Calculated properties

Task: estimate the r2SCAN result for the (110) surface plane of inverse spinel NiFe$_2$O$_4$ [Imma, #74] (remark: may be polar).
Answer: surface energy per unit area 1.51 J m-2

Task: estimate the r2SCAN result for the (101) surface plane of KSrVO$_4$ [P2$_1$2$_1$2$_1$, #19].
Answer: surface energy per unit area 0.57 J m-2

Q: What does r2SCAN+rVV10 give for the (102) surface plane of AgHg$_2$BS$_4$ [I$\bar{4}$, #82] (remark: perhaps lowered by a distortion)?
A: The surface energy per unit area is 0.43 J m-2.

Q: What does r2SCAN give for the (0001) surface of Er5Pt3 [P63/mcm]?
A: The surface energy per unit area is 1.00 J m-2.

Task: estimate the r2SCAN result for the (01$\bar{1}$2) surface plane of Ti$_4$VAl$_2$CN$_2$ [R3m, #160].
Answer: surface energy per unit area 1.94 J m-2

Task: estimate the r2SCAN result for the (211) surface plane of V$_6$FeAl [Pm$\bar{3}$, #200].
Answer: surface energy per unit area 2.69 J m-2

Task: estimate the r2SCAN result for the (110) surface of Ag8Hg3FeGe4O16 [Imm2].
Answer: surface energy per unit area 0.61 J m-2

Task: estimate the r2SCAN result for the (112) surface plane of eta-Mn$_3$N$_2$.
Answer: surface energy per unit area 1.54 J m-2

Q: What does r2SCAN give for the (100) surface plane of AcCu$_2$Zn$_9$ [I4$_1$/amd, #141]?
A: The surface energy per unit area is 1.32 J m-2.

Q: What does r2SCAN+rVV10 give for the (11$\bar{1}$) surface plane of arsenopyrite-type RuAsS (remark: may be polar)?
A: The surface energy per unit area is 1.69 J m-2.

Q: What does r2SCAN give for the (1$\bar{3}$1) surface plane of Hf$_2$ON$_2$ [P1, #1]?
A: The surface energy per unit area is 1.51 J m-2.

Task: estimate the r2SCAN+rVV10 result for the (110) surface plane of MgHgSe$_2$ [I$\bar{4}$2d, #122].
Answer: surface energy per unit area 0.45 J m-2

Q: What does r2SCAN give for the (110) surface plane of CeHfNi$_2$ [Amm2, #38] (non-spin-polarized)?
A: The surface energy per unit area is 1.38 J m-2.

Q: What does r2SCAN give for the (011) surface of Ru3AuAl4 [Pmmm]?
A: The surface energy per unit area is 2.43 J m-2.

Q: What does r2SCAN+rVV10 give for the (10$\bar{1}$7) surface plane of NaNdS$_2$ [R$\bar{3}$m, #166]?
A: The surface energy per unit area is 0.64 J m-2.

Q: What does r2SCAN give for the (20$\bar{1}$) surface plane of PdGe$_2$Si$_{21}$O$_{48}$ [C2, #5] (remark: perhaps lowered by a distortion)?
A: The surface energy per unit area is 1.63 J m-2.

Q: What does RPBE give for the (210) surface plane of BiPdS [P2$_1$3, #198]?
A: The surface energy per unit area is 0.44 J m-2.

Q: What does r2SCAN give for the (012) surface plane of Sc$_3$InO$_2$ [Pmmn, #59]?
A: The surface energy per unit area is 1.21 J m-2.

Q: What does r2SCAN give for the (0001) surface plane of CuGa$_{15}$Si$_{16}$O$_{48}$ [P31m, #157] (remark: may be polar)?
A: The surface energy per unit area is 1.32 J m-2.

Q: What does r2SCAN give for the (010) surface plane of LaNi$_3$B [Imma, #74] (non-spin-polarized)?
A: The surface energy per unit area is 1.73 J m-2.

Task: estimate the r2SCAN+rVV10 result for the (0001) surface of TiP2Se6 [R3].
Answer: surface energy per unit area 0.13 J m-2

Task: estimate the r2SCAN+rVV10 result for the (132) surface plane of CsHgScTe$_3$ [Cmcm, #63].
Answer: surface energy per unit area 0.39 J m-2

Task: estimate the r2SCAN result for the (20$\bar{1}$) surface plane of Sc$_{16}$Co$_{24}$Ir$_7$Ag [C2/m, #12].
Answer: surface energy per unit area 1.92 J m-2

Task: estimate the PBEsol result for the (100) surface plane of Zr$_4$BN$_3$ [Pm$\bar{3}$m, #221].
Answer: surface energy per unit area 1.64 J m-2

Task: estimate the r2SCAN result for the (010) surface plane of Zr$_2$TaC$_2$ [C2/c, #15].
Answer: surface energy per unit area 2.56 J m-2

Q: What does r2SCAN+rVV10 give for the (130) surface of Nb3Ga [P42/n]?
A: The surface energy per unit area is 2.44 J m-2.

Task: estimate the r2SCAN+rVV10 result for the (0001) surface plane of Sb$_3$Se$_2$ [R$\bar{3}$m, #166].
Answer: surface energy per unit area 0.28 J m-2

Q: What does r2SCAN+U give for the (10$\bar{1}$4) surface plane of MgCdFe$_2$Ti$_2$(PO$_4$)$_6$ [R3, #146]?
A: The surface energy per unit area is 0.68 J m-2.

Q: What does r2SCAN give for the (111) surface plane of LaAl$_{11}$ [I4$_1$/amd, #141]?
A: The surface energy per unit area is 0.93 J m-2.

Q: What does r2SCAN give for the (111) surface plane of YAl [Pm$\bar{3}$m, #221]?
A: The surface energy per unit area is 1.28 J m-2.

Task: estimate the r2SCAN result for the (100) surface plane of Mn$_3$FeCo$_4$ [P4/mmm, #123].
Answer: surface energy per unit area 2.41 J m-2

Task: estimate the r2SCAN+rVV10 result for the (110) surface plane of Sc$_2$OsZn [Fm$\bar{3}$m, #225].
Answer: surface energy per unit area 1.92 J m-2